Computed values

PBEsol run on HgPbSe2, 2D sheet, biaxial strain ε∥ = +1.5% (remark: doubtful: the gap is so narrow that the bands may be inverted) finished: electron effective mass m* = 0.04 m0
HSE06 run on MoSSe, 2D sheet, in the GeSSe lattice finished: calculated energy band gap = 0.00 eV
PET-OMat-S (machine-learned potential) run on TiTaNb4N6 (P3m1) finished: arithmetic mean of the Voigt and Reuss shear moduli = 91.50 GPa, VRH Young's modulus = 245.6 GPa, elastic stiffness constant C11 = 353.5 GPa, elastic stiffness constant C12 = 179.5 GPa, elastic stiffness constant C13 = 231.9 GPa, elastic stiffness constant C33 = 350.1 GPa
PBE run on HfLu4O4Se4 (C2/m, monoclinic) finished: mean atomic volume = 18.7 Å³/atom
r2SCAN+rVV10 run on ordered Mo0.75W0.25Te2 (Imm2, orthorhombic), (010) biaxial strain, ε = +1% finished: maximum first-shell Te–neighbour separation r_max = 2.734 Å, εzz (z normal to the (010) plane) = -0.499 %
PBEsol run on Ba3SnHf2O9 (P4/mmm) finished: lowest Γ-point phonon frequency excluding acoustic modes (imaginary reported as negative) = 69.24 1/cm
revPBE run on C2MgSc2 (P-3m1, trigonal) finished: electronic density of states near the Fermi level (within about 0.2 eV) = 0.058 states/eV per atom
PBEsol run on ordered AlSb0.25As0.75 (P-43m, cubic) finished: E_f = -0.33 eV per atom
PBEsol run on ordered Mg0.5Cd0.5S (R3m, rhombohedral), (10-10) biaxial strain, ε = -1.5% finished: strain energy per atom = 2.835 meV atom⁻¹, half-trace of the in-plane stress tensor (compression negative) = -1.197 GPa
PBE0@PBE run on MgO4SnZn2 (P-42m, tetragonal), P = 8 GPa finished: calculated energy band gap = 2.05 eV
PBE run on GeO2 (germanium oxide) (Cc, monoclinic), (001) biaxial strain, ε = +1.5% finished: a-axis length = 5.276 Å, lattice parameter b = 9.168 Å, c-axis length = 8.586 Å, ρ = 3.347 g cm⁻³, average nearest-neighbor distance = 1.762 Å, smallest first-neighbour distance of germanium = 1.757 Å [observed: unstrained GeO2 (phase not stated): density 4.228 g/cm³ (298 K)]
PBE+D3(BJ) run on ordered AsSbSe0.5Te2.5 (Pm, monoclinic), (001) biaxial strain, ε = +1% (remark: doubtful: the gap is so narrow that the bands may be crossed or inverted) finished: calculated lowest direct bandgap = 0.236 eV